{"formula": "monoclinic In3SbS6", "sg": "P21/m", "case": "(010)-oriented surface, 3.8 Å film", "xc": "DFT-LDA", "ionization potential [eV]": 6.0}
{"formula": "Ba3Au3Ag2", "sg": "Cmcm", "xc": "DFT-LDA", "remark": "doubtful: it includes the strain energy of another functional's geometry", "energy of formation [eV per atom]": -0.5}